| Crystal | Space group | Case | Functional | Theoretical VBM–CBM gap [eV] |
|---|---|---|---|---|
| Si4 Sn1 | R3m | +2.4% biaxial strain in the (0001) plane, other dimensions held | HSE06 | 0.71 |
| hexagonal InFeO3 | P63/mmc | - | PBE | 0.00 |
| Co1 Li1 O1 Se1 | R3m | - | LDA | 0.48 |
| Zn1 Zr3 | Pmm2 | - | revTPSS | 0.00 |